First-principles data

1. CdZn2S2Se in #156, point defect Au_{Zn} (next to 3 S and 1 Se), 1 in 8: DFT-PBEsol substitution energy 2.32 eV
2. Pt3CuAl8 in #65, point defect Sn_{Al} (next to 4 Pt), 1 in 16: optB88-vdW (remark: doubtful: it includes the strain energy of another functional's geometry) substitution energy 1.17 eV
3. Ga3As2Sb in #156, point defect Si_{Sb} (site 2 of 2), 1 in 6: PBE+D3 (remark: doubtful: it includes the strain energy of another functional's geometry) substitution energy 0.44 eV
4. Cu3Au-type CdPt3, point defect In_{Cd}, 1 in 8: DFT-PBEsol substitution energy -0.74 eV
5. NaIO2F2 in #63, point defect Cd_{Na}, 1 in 4: DFT-PBEsol (remark: doubtful) substitution energy 3.19 eV
6. α-CsCl in #221, point defect Br_{Cl}, 1 in 16: vdW-DF-C09 (remark: doubtful: it includes the strain energy of another functional's geometry) substitution energy 0.30 eV
7. Ti2Pt2GeSi in #160, point defect P_{Si}, 1 in 4: DFT-PBE (remark: doubtful: it includes the strain energy of another functional's geometry) substitution energy 0.93 eV
8. Ta6AuAg in #200, point defect Cu_{Ag}, 1 in 4: SevenNet-l3i5 (machine-learned potential) substitution energy -0.74 eV
9. SnGe2N4 in Imma, Si substituting for N (next to 3 Ge and 1 Sn), 1 in 16: PBE+D3 substitution energy 1.54 eV
10. rock-salt TaC in Fm-3m, N substituting for C, 1 in 16: SevenNet-l3i5 (machine-learned potential) substitution energy -0.78 eV
11. rhombohedral BaTiO3, point defect Fe_{Ti}, 1 in 7: DFT-PBEsol substitution energy 6.60 eV
12. InGaAl2N4 in P-42m, Pb substituting for In, 1 in 4: PET-OMat-S (machine-learned potential) substitution energy 2.29 eV